With Tersoff (force field), we obtain for ZnO in F-43m (-4.5% biaxial strain in the (110) plane, other dimensions held) an elastic strain energy of 48.79 meV atom⁻¹ and a mean in-plane stress (negative in compression) of -15.69 GPa.

With MACE-MPA-0 (machine-learned potential), we obtain for ZrTaC2 in R-3m, No. 166 (strained +3.6% in shear between [0001] and [1-100]) an elastic strain energy of 11.56 meV atom⁻¹ and a shearing stress of 8.591 GPa.